Simulation summary

At the PBE0 level, In<sub>4</sub>AlP<sub>4</sub>Bi (Cm, monoclinic) shows a calculated bandgap of 0.56 eV. At the PBE level, FeNi<sub>2</sub>TeO<sub>6</sub> (R3, rhombohedral) (biaxial ε<sub>∥</sub> = +1%, (0001) plane) (remark: not the ground state) shows a calculated bandgap of 0.00 eV.